First-principles data

At the HSE06 + Boltzmann transport with a constant mean free path level, hexagonal TiPdGe (P-62m) (at the r2SCAN equilibrium geometry) (remark: the same calculation in r2SCAN missed its lab check; the mean Hall coefficient's sign depends on the scattering that is assumed) shows an ordinary RH (B ∥ a, B → 0, 295 K) of -12.7 ×10⁻¹⁰ m³/C, an ordinary part of the weak-field Hall coefficient at 295 K for H//c (RH < 0 if electron-like) of -15.6 ×10⁻¹⁰ m³/C and an ordinary ⟨RH⟩ (295 K, B → 0, orientation average) of -13.7 ×10⁻¹⁰ m³/C.
According to HSE06 + Boltzmann transport with a constant mean free path, orthorhombic BaIn (Cmcm) (at the r2SCAN equilibrium geometry, lattice constants ordered c < a < b) (remark: the same calculation in r2SCAN missed its lab check; the mean Hall coefficient's sign depends on the scattering that is assumed) has an ordinary RH (B ∥ a, B → 0, 295 K) of 5.96 ×10⁻¹⁰ m³/C, a normal Hall coefficient at 295 K (low field along b, negative for n-type conduction) of -0.063 ×10⁻¹⁰ m³/C, an ordinary part of the weak-field Hall coefficient at 295 K for H//c (RH < 0 if electron-like) of -2.86 ×10⁻¹⁰ m³/C and an ordinary ⟨RH⟩ (295 K, B → 0, orientation average) of 1.01 ×10⁻¹⁰ m³/C.